LAK on r2SCAN geometries run on low-density amorphous InGaZnO4 (4.75 g/cm³), Zn atom (neighbours O at 1.86, 1.95, 2.00 and 2.18 Å; nearest metal Ga at 2.86 Å; 4.53 Å from the defect) at interstitial H (charge 0; as H on metal; nearest metals Zn at 1.6 Å, In at 2.1 Å, Zn at 3.2 Å, In at 3.5 Å and Ga at 3.6 Å) (remark: a learned potential made the glass; the structure isn't a minimum in HSE06; the isotropic part lacks core polarization; this form is never the stable one in HSE06) finished: ⁶⁷Zn Fermi contact coupling constant = -4.5 MHz, principal ⁶⁷Zn HFCC (smallest in magnitude) = -1.6 MHz, zinc-67 principal hyperfine parameter A of intermediate magnitude = -4.6 MHz, largest-magnitude principal component of the zinc-67 hyperfine interaction = -7.2 MHz
r²SCAN run on amorphous ternary oxide containing gallium and zinc in a mole ratio of 1 to 1, Zn atom (neighbours O at 1.94, 1.95, 2.05, 2.28 and 2.28 Å; nearest metal Zn at 2.76 Å; 4.37 Å from the defect) at an O vacancy (charge +1; the missing O was bonded to 2 Ga and 1 Zn; nearest metals Ga at 1.6 Å, Zn at 2.6 Å, Ga at 2.7 Å, Ga at 3.1 Å and Zn at 3.2 Å) (remark: not checked against measurements; a learned potential made the glass; the isotropic part lacks core polarization; this form is never the stable one in HSE06) finished: ⁶⁷Zn Fermi contact coupling constant = 14.2 MHz, principal ⁶⁷Zn HFCC (smallest in magnitude) = 13.4 MHz, zinc-67 principal hyperfine parameter A of intermediate magnitude = 13.8 MHz, largest-magnitude principal component of the zinc-67 hyperfine interaction = 15.5 MHz
LAK on r2SCAN geometries run on amorphous ternary oxide containing indium and zinc in a mole ratio of 1 to 1, Zn atom (neighbours O at 1.89, 1.97, 2.07 and 2.10 Å; H at 1.76 Å; nearest metal In at 3.00 Å; 1.76 Å from the defect) at interstitial H (charge 0; as H on metal; nearest metals Zn at 1.8 Å, Zn at 1.8 Å, In at 2.9 Å, In at 3.0 Å and Zn at 3.2 Å) (remark: a learned potential made the glass; the structure isn't a minimum in HSE06; the isotropic part lacks core polarization; this form is never the stable one in HSE06) finished: ⁶⁷Zn Fermi contact coupling constant = -29.3 MHz, principal ⁶⁷Zn HFCC (smallest in magnitude) = -8.7 MHz, zinc-67 principal hyperfine parameter A of intermediate magnitude = -38.0 MHz, largest-magnitude principal component of the zinc-67 hyperfine interaction = -41.3 MHz
HSE06 on r2SCAN geometries run on amorphous mixed oxide of indium, gallium and zinc in the atomic proportions 2:1:3, Zn atom (neighbours O at 1.99, 2.00, 2.07, 2.12 and 2.16 Å; nearest metal Zn at 3.03 Å; 4.48 Å from the defect) at interstitial H (charge 0; as H on metal; nearest metals Zn at 1.7 Å, Zn at 1.7 Å, Zn at 2.6 Å, Zn at 2.8 Å and Zn at 3.1 Å) (remark: a learned potential made the glass; the isotropic part lacks core polarization; this form is never the stable one in HSE06) finished: ⁶⁷Zn Fermi contact coupling constant = -11.3 MHz, principal ⁶⁷Zn HFCC (smallest in magnitude) = -10.3 MHz, zinc-67 principal hyperfine parameter A of intermediate magnitude = -10.6 MHz, largest-magnitude principal component of the zinc-67 hyperfine interaction = -13.0 MHz
LAK on r2SCAN geometries run on amorphous ternary oxide containing gallium and zinc in a mole ratio of 2 to 1, Zn atom (neighbours O at 1.93, 1.98, 2.04 and 2.09 Å; nearest metal Ga at 2.81 Å; 4.63 Å from the defect) at an O vacancy (charge +1; the missing O was bonded to 2 Ga and 1 Zn; nearest metals Ga at 1.9 Å, Zn at 2.3 Å, Ga at 2.4 Å, Ga at 2.9 Å and Ga at 3.3 Å) (remark: not checked against measurements; a learned potential made the glass; the isotropic part lacks core polarization; this form is never the stable one in HSE06) finished: ⁶⁷Zn Fermi contact coupling constant = 9.6 MHz, principal ⁶⁷Zn HFCC (smallest in magnitude) = 9.0 MHz, zinc-67 principal hyperfine parameter A of intermediate magnitude = 9.6 MHz, largest-magnitude principal component of the zinc-67 hyperfine interaction = 10.1 MHz
HSE06 on r2SCAN geometries run on amorphous mixed oxide of indium, gallium and zinc in the atomic proportions 2:1:2, Zn atom (neighbours O at 1.89, 1.91 and 1.98 Å; nearest metal Ga at 2.88 Å; 1.9 Å from the defect) at an O vacancy (charge +1; the missing O was bonded to 1 In, 1 Ga and 1 Zn; nearest metals Ga at 1.7 Å, Zn at 1.9 Å, In at 2.1 Å, Zn at 3.3 Å and In at 3.4 Å) (remark: not checked against measurements; a learned potential made the glass; the isotropic part lacks core polarization; this form is never the stable one in HSE06) finished: ⁶⁷Zn Fermi contact coupling constant = 103 MHz, principal ⁶⁷Zn HFCC (smallest in magnitude) = 92.0 MHz, zinc-67 principal hyperfine parameter A of intermediate magnitude = 98.0 MHz, largest-magnitude principal component of the zinc-67 hyperfine interaction = 120 MHz
LAK on r2SCAN geometries run on amorphous mixed oxide of indium, gallium and zinc in the atomic proportions 1:3:6, Zn atom (neighbours O at 1.90, 2.13, 2.15 and 2.41 Å; nearest metal Ga at 2.72 Å; 1.62 Å from the defect) at an O vacancy (charge +1; the missing O was bonded to 1 Ga and 2 Zn; nearest metals Zn at 1.6 Å, Ga at 1.8 Å, Zn at 2.4 Å, Zn at 2.6 Å and Ga at 2.8 Å) (remark: not checked against measurements; a learned potential made the glass; the isotropic part lacks core polarization; this form is never the stable one in HSE06) finished: ⁶⁷Zn Fermi contact coupling constant = 191 MHz, principal ⁶⁷Zn HFCC (smallest in magnitude) = 181 MHz, zinc-67 principal hyperfine parameter A of intermediate magnitude = 185 MHz, largest-magnitude principal component of the zinc-67 hyperfine interaction = 208 MHz
LAK on r2SCAN geometries run on amorphous In-Ga-Zn oxide (In:Ga:Zn = 1:1:2), Zn atom (neighbours O at 1.82, 1.91 and 2.13 Å; nearest metal Ga at 2.73 Å; 1.85 Å from the defect) at an O vacancy (charge +1; the missing O was bonded to 1 In and 3 Zn; nearest metals Zn at 1.9 Å, In at 1.9 Å, Zn at 2.3 Å, Zn at 2.5 Å and Zn at 3.5 Å) (remark: not checked against measurements; a learned potential made the glass; the isotropic part lacks core polarization; this form is never the stable one in HSE06) finished: ⁶⁷Zn Fermi contact coupling constant = 63.8 MHz, principal ⁶⁷Zn HFCC (smallest in magnitude) = 50.5 MHz, zinc-67 principal hyperfine parameter A of intermediate magnitude = 59.2 MHz, largest-magnitude principal component of the zinc-67 hyperfine interaction = 81.7 MHz
LAK on r2SCAN geometries run on amorphous mixed oxide of indium, gallium and zinc in the atomic proportions 5:1:6, Zn atom (neighbours O at 1.96, 1.97, 2.14, 2.14 and 2.15 Å; nearest metal Zn at 2.85 Å; 4.08 Å from the defect) at interstitial H (charge 0; as H on metal; nearest metals Zn at 1.7 Å, Zn at 1.7 Å, In at 3.0 Å, Ga at 3.3 Å and Zn at 3.7 Å) (remark: a learned potential made the glass; the structure isn't a minimum in HSE06; the isotropic part lacks core polarization; this form is never the stable one in HSE06) finished: ⁶⁷Zn Fermi contact coupling constant = -12.9 MHz, principal ⁶⁷Zn HFCC (smallest in magnitude) = -9.8 MHz, zinc-67 principal hyperfine parameter A of intermediate magnitude = -12.3 MHz, largest-magnitude principal component of the zinc-67 hyperfine interaction = -16.6 MHz
LAK on r2SCAN geometries run on amorphous ternary oxide containing gallium and zinc in a mole ratio of 5 to 1, Zn atom (neighbours O at 1.93, 1.97, 2.01, 2.18 and 2.37 Å; nearest metal Ga at 2.95 Å; 4.99 Å from the defect) at an O vacancy holding one H (charge 0; as H on metal; the missing O was bonded to 2 Ga and 1 Zn; nearest metals Ga at 1.9 Å, Ga at 2.0 Å, Zn at 2.3 Å, Ga at 3.2 Å and Ga at 3.3 Å) (remark: not checked against measurements; a learned potential made the glass; it may ionize in a larger cell; the isotropic part lacks core polarization; this form is never the stable one in HSE06) finished: ⁶⁷Zn Fermi contact coupling constant = 22.8 MHz, principal ⁶⁷Zn HFCC (smallest in magnitude) = 22.1 MHz, zinc-67 principal hyperfine parameter A of intermediate magnitude = 22.2 MHz, largest-magnitude principal component of the zinc-67 hyperfine interaction = 24.2 MHz
r²SCAN run on amorphous ternary oxide containing gallium and zinc in a mole ratio of 1 to 2, Zn atom (neighbours O at 1.87, 1.94 and 1.95 Å; nearest metal Zn at 2.98 Å; 2.09 Å from the defect) at an O vacancy (charge +1; the missing O was bonded to 1 Ga and 3 Zn; nearest metals Ga at 2.0 Å, Zn at 2.1 Å, Zn at 2.3 Å, Zn at 2.4 Å and Zn at 3.5 Å) (remark: not checked against measurements; a learned potential made the glass; the isotropic part lacks core polarization; this form is never the stable one in HSE06) finished: ⁶⁷Zn Fermi contact coupling constant = 38.5 MHz, principal ⁶⁷Zn HFCC (smallest in magnitude) = 33.5 MHz, zinc-67 principal hyperfine parameter A of intermediate magnitude = 36.7 MHz, largest-magnitude principal component of the zinc-67 hyperfine interaction = 45.4 MHz
HSE06 on r2SCAN geometries run on amorphous mixed oxide of indium, gallium and zinc in the atomic proportions 1:1:4, Zn atom (neighbours O at 1.93, 1.96 and 2.02 Å; nearest metal Zn at 2.99 Å; 2.16 Å from the defect) at an O vacancy (charge +1; the missing O was bonded to 1 In, 1 Ga and 2 Zn; nearest metals Ga at 1.8 Å, Zn at 2.2 Å, In at 2.5 Å, Zn at 2.6 Å and Zn at 3.2 Å) (remark: not checked against measurements; a learned potential made the glass; the isotropic part lacks core polarization; this form is never the stable one in HSE06) finished: ⁶⁷Zn Fermi contact coupling constant = 94.0 MHz, principal ⁶⁷Zn HFCC (smallest in magnitude) = 89.0 MHz, zinc-67 principal hyperfine parameter A of intermediate magnitude = 90.0 MHz, largest-magnitude principal component of the zinc-67 hyperfine interaction = 103 MHz
LAK on r2SCAN geometries run on amorphous ternary oxide containing gallium and zinc in a mole ratio of 1 to 5, Zn atom (neighbours O at 1.88, 1.90 and 2.01 Å; nearest metal Zn at 2.91 Å; 1.97 Å from the defect) at an O vacancy (charge +1; the missing O was bonded to 1 Ga and 2 Zn; nearest metals Ga at 1.8 Å, Zn at 1.9 Å, Zn at 2.0 Å, Zn at 3.2 Å and Ga at 3.2 Å) (remark: not checked against measurements; a learned potential made the glass; the isotropic part lacks core polarization; this form is never the stable one in HSE06) finished: ⁶⁷Zn Fermi contact coupling constant = 35.6 MHz, principal ⁶⁷Zn HFCC (smallest in magnitude) = 27.4 MHz, zinc-67 principal hyperfine parameter A of intermediate magnitude = 32.0 MHz, largest-magnitude principal component of the zinc-67 hyperfine interaction = 47.3 MHz
HSE06 on r2SCAN geometries run on amorphous mixed oxide of indium, gallium and zinc in the atomic proportions 2:3:1, Zn atom (neighbours O at 1.95, 2.11, 2.15, 2.26 and 2.38 Å; H at 1.76 Å; nearest metal Ga at 3.08 Å; 1.76 Å from the defect) at interstitial H (charge 0; as H on metal; nearest metals Zn at 1.8 Å, Ga at 2.6 Å, Ga at 2.7 Å, Ga at 2.9 Å and Zn at 3.1 Å) (remark: a learned potential made the glass; the isotropic part lacks core polarization; this form is never the stable one in HSE06) finished: ⁶⁷Zn Fermi contact coupling constant = 35.0 MHz, principal ⁶⁷Zn HFCC (smallest in magnitude) = 24.1 MHz, zinc-67 principal hyperfine parameter A of intermediate magnitude = 28.9 MHz, largest-magnitude principal component of the zinc-67 hyperfine interaction = 52.0 MHz
r²SCAN run on amorphous ternary oxide containing indium and zinc in a mole ratio of 1 to 2, Zn atom (neighbours O at 1.91, 2.00, 2.10 and 2.11 Å; H at 1.80 Å; nearest metal In at 3.05 Å; 1.8 Å from the defect) at interstitial H (charge 0; as H on metal; nearest metals Zn at 1.7 Å, Zn at 1.8 Å, Zn at 2.5 Å, Zn at 3.1 Å and In at 3.3 Å) (remark: a learned potential made the glass; the structure isn't a minimum in HSE06; the isotropic part lacks core polarization; this form is never the stable one in HSE06) finished: ⁶⁷Zn Fermi contact coupling constant = -37.3 MHz, principal ⁶⁷Zn HFCC (smallest in magnitude) = -28.1 MHz, zinc-67 principal hyperfine parameter A of intermediate magnitude = -33.5 MHz, largest-magnitude principal component of the zinc-67 hyperfine interaction = -50.3 MHz
r²SCAN run on amorphous In-Ga-Zn oxide (In:Ga:Zn = 1:3:2), Zn atom (neighbours O at 1.92, 2.01, 2.03 and 2.25 Å; H at 1.60 Å; nearest metal Zn at 2.81 Å; 1.6 Å from the defect) at interstitial H (charge 0; as H on metal; nearest metals Zn at 1.6 Å, Ga at 2.5 Å, Zn at 2.8 Å, Ga at 3.0 Å and In at 3.2 Å) (remark: a learned potential made the glass; the structure isn't a minimum in HSE06; the isotropic part lacks core polarization; this form is never the stable one in HSE06) finished: ⁶⁷Zn Fermi contact coupling constant = 21.1 MHz, principal ⁶⁷Zn HFCC (smallest in magnitude) = -4.5 MHz, zinc-67 principal hyperfine parameter A of intermediate magnitude = 17.2 MHz, largest-magnitude principal component of the zinc-67 hyperfine interaction = 50.6 MHz
HSE06 on r2SCAN geometries run on amorphous In-Zn oxide (In:Zn = 1:3), Zn atom (neighbours O at 1.93, 1.93, 2.00 and 2.00 Å; nearest metal Zn at 2.82 Å; 2.71 Å from the defect) at an O vacancy holding two H (charge +1; as two H on metals; the missing O was bonded to 4 Zn; nearest metals Zn at 1.7 Å, Zn at 2.0 Å, Zn at 2.5 Å, Zn at 3.2 Å and Zn at 3.5 Å) (remark: a learned potential made the glass; the structure isn't a minimum in HSE06; the isotropic part lacks core polarization; this form is never the stable one in HSE06) finished: ⁶⁷Zn Fermi contact coupling constant = -9.8 MHz, principal ⁶⁷Zn HFCC (smallest in magnitude) = -9.4 MHz, zinc-67 principal hyperfine parameter A of intermediate magnitude = -9.5 MHz, largest-magnitude principal component of the zinc-67 hyperfine interaction = -10.6 MHz